{"compound": "orthorhombic La2Ga3Ge4", "space_group": "Cmce", "method": "r2SCAN", "mean Bader basin volume (La) [Å³]": 22.2, "mean Bader basin volume (Ga) [Å³]": 17.5, "mean Bader basin volume (Ge) [Å³]": 23.6}
{"compound": "orthorhombic MgCdTe2", "space_group": "Pmn21", "method": "r2SCAN+rVV10", "mean Bader basin volume (Mg) [Å³]": 7.6, "mean Bader basin volume (Cd) [Å³]": 24.3, "mean Bader basin volume (Te) [Å³]": 52.0}
{"compound": "orthorhombic In2Bi", "space_group": "Fmmm", "method": "r2SCAN+rVV10", "mean Bader basin volume (In) [Å³]": 26.0, "mean Bader basin volume (Bi) [Å³]": 31.8}
{"compound": "tetragonal TiTa3Mn4", "space_group": "P4/mmm", "method": "r2SCAN", "mean Bader basin volume (Ti) [Å³]": 9.9, "mean Bader basin volume (Ta) [Å³]": 14.5, "mean Bader basin volume (Mn) [Å³]": 14.4}
{"compound": "CeRu2P2", "space_group": "I4/mmm", "method": "r2SCAN", "mean Bader basin volume (Ce) [Å³]": 18.6, "mean Bader basin volume (Ru) [Å³]": 15.7, "mean Bader basin volume (P) [Å³]": 15.4}
{"compound": "KMnF4·H2O", "space_group": "C2/c", "method": "r2SCAN+U", "mean Bader basin volume (K) [Å³]": 19.5, "mean Bader basin volume (Mn) [Å³]": 7.6, "mean Bader basin volume (O) [Å³]": 16.6, "mean Bader basin volume (H) [Å³]": 1.7, "mean Bader basin volume (F) [Å³]": 14.9}
{"compound": "orthorhombic Sr3P4", "space_group": "Fdd2", "method": "r2SCAN+rVV10", "mean Bader basin volume (Sr) [Å³]": 19.4, "mean Bader basin volume (P) [Å³]": 30.5}
{"compound": "orthorhombic Ca2Au3Al4Si2", "space_group": "Cmmm", "method": "r2SCAN", "mean Bader basin volume (Ca) [Å³]": 13.9, "mean Bader basin volume (Au) [Å³]": 35.6, "mean Bader basin volume (Al) [Å³]": 8.2, "mean Bader basin volume (Si) [Å³]": 23.6}
{"compound": "orthorhombic Au2PdAl", "space_group": "Fmmm", "method": "r2SCAN", "mean Bader basin volume (Au) [Å³]": 20.2, "mean Bader basin volume (Pd) [Å³]": 17.3, "mean Bader basin volume (Al) [Å³]": 6.4}
{"compound": "cubic H", "space_group": "Pa-3", "method": "r2SCAN+rVV10", "mean Bader basin volume (H) [Å³]": 11.0}
{"compound": "Ca3Au8Si3", "space_group": "C2/m", "method": "r2SCAN", "mean Bader basin volume (Ca) [Å³]": 13.1, "mean Bader basin volume (Au) [Å³]": 23.9, "mean Bader basin volume (Si) [Å³]": 14.1}
{"compound": "Ag2CuF6", "space_group": "P21/c", "method": "r2SCAN+U", "mean Bader basin volume (Ag) [Å³]": 16.1, "mean Bader basin volume (Cu) [Å³]": 9.4, "mean Bader basin volume (F) [Å³]": 14.8}